Calculations on TaO2 (tantalum dioxide) in No. 88 with rev-vdW-DF2 yield an energy difference E(P42/mnm) − E(this phase) of 0.021 eV per atom.